Q: What does DFT-r2SCAN give for RhPtBi4 in Cm?
A: The ΔHf is -0.2 eV/atom.

Task: estimate the r2SCAN+D4 result for BiCdO₂I in P4mm.
Answer: ΔHf -1.2 eV/atom